Crystal; Space group; Theory; Result
KAg3ZrS4; #215; HSE06; "computed smallest direct band-gap energy Eg,dir 3.10 eV; computed fundamental gap including spin–orbit effects 2.38 eV"
Ag3Bi; Pmmn; r2SCAN; "single-crystal elastic constant C11 118 GPa; single-crystal elastic constant C12 65.5 GPa; single-crystal elastic constant C13 69.0 GPa; single-crystal elastic constant C22 109 GPa; single-crystal elastic constant C23 62.4 GPa; single-crystal elastic constant C33 76.3 GPa"
CaLa2Sb2; P4/mbm; r2SCAN+rVV10; "average atomic basin volume of calcium from Bader analysis 17.3 Å3; average atomic basin volume of lanthanum from Bader analysis 26.8 Å3; average atomic basin volume of antimony from Bader analysis 42.0 Å3"
FrSeO2Cl; #11; r2SCAN+rVV10; "Se 4p electron count per atom (filled states) 2.3; occupied Se 4p band centre relative to the VBM -4.51 eV; Cl 3p electron count per atom (filled states) 5.5; occupied Cl 3p band centre relative to the VBM -1.51 eV; O 2p electron count per atom (filled states) 4.8; occupied O 2p band centre relative to the VBM -2.31 eV"